crystal  space group  system  method  result
Au1 Ca1 Sn1 Y1  F-43m  (110)-oriented surface, film thickness 12.9 Å  optB88-vdW  electron work function 3.65 eV
Co3Al3Si  R-3m  -  hybrid DFT (HSE06)  density of states within about 0.4 eV of the Fermi energy 0.254 states/eV per atom; spin polarisation near the Fermi level 22.51 %; largest local spin magnetic moment μ_spin 0.649 μB
Cd3 Mg1 Se6 Zn2  P3m1  neutral Se vacancy (site 3 of 6), 48-atom supercell, elemental reference states  hybrid DFT (HSE06)  defect formation enthalpy ΔH_f 3.05 eV
La1 Rb1 S2  R-3m  (11-20)-oriented surface, film thickness 6.4 Å  CHGNet 0.3.0+D3(BJ) (machine-learned potential)  surface formation energy 0.69 J/m^2
Br6 Cs2 Ta1  Fm-3m  (110)-oriented surface, film thickness 11.3 Å  rev-vdW-DF2  electron work function 3.95 eV
silver metaborate  C2/c  (100)-oriented surface, film thickness 8.7 Å  PET-OMAD-S (machine-learned potential)  surface formation energy 0.72 J/m^2
Mo1 Ta1  C2/m  (100)-oriented surface, film thickness 15.9 Å  DFT (PBEsol)  surface formation energy 3.20 J/m^2
Au1 Y2 Zn7  C222  Al-on-Zn substitution (site 2 of 5), on 1 of 21 sublattice sites  r2SCAN+rVV10  energy of substitution -0.29 eV